## Ca5Ir3S9O3 (P-62m)
DFT-PBEsol results
electronic density of states near the Fermi level (within about 0.4 eV): 0.525 states/eV per atom
spin polarisation of the electronic states near the Fermi level: 1.38 %
elastic tensor component C11: 51.40 GPa
elastic tensor component C12: 60.83 GPa
elastic tensor component C13: 38.13 GPa
elastic tensor component C33: 187.2 GPa

## SnTe2 (P63mc), I substituting for Te (site 1 of 2), 1 in 16
r2SCAN-L results
electronic density of states near the Fermi level (within about 0.4 eV): 0.392 states/eV per atom

## YRu₄Sn₆ (I4̄2m, no. 121), silicon substitutional on tin (SiSn) (site 1 of 2), 1 in 18
DFT (LDA) results
electronic density of states near the Fermi level (within about 0.4 eV): 0.555 states/eV per atom

## La₂Rh₄AlGe₃ (P4̄m2, no. 115)
r2SCAN+SOC results
electronic density of states near the Fermi level (within about 0.4 eV): 0.602 states/eV per atom

## TaWS₂Se₂, antimony substitutional on selenium (SbSe) (next to 1 Ta and 2 W) in a sheet, 1 in 12
DFT (LDA) results
electronic density of states near the Fermi level (within about 0.4 eV): 0.446 states/eV per atom

## skutterudite BaFe₄Sb₁₂, zinc substitutional on iron (ZnFe), 1 in 8
DFT-r2SCAN results
remark: doubtful
electronic density of states near the Fermi level (within about 0.4 eV): 0.379 states/eV per atom
spin polarisation of the electronic states near the Fermi level: -5.39 %
net magnetic moment of the simulation cell (spin only): 2.027 Bohr magnetons
highest spin moment of any atom: 1.765 Bohr magnetons

## Sc2Rh6B (Fm-3m), neutral B interstitial, 36-atom cell
MS0 results
electronic density of states near the Fermi level (within about 0.4 eV): 0.581 states/eV per atom

## Ba₂MgZn₃Si₄ (P4̄m2, no. 115), lithium substitutional on zinc (LiZn) (4-fold site), 1 in 12
DFT-HSE06 results
electronic density of states near the Fermi level (within about 0.4 eV): 0.217 states/eV per atom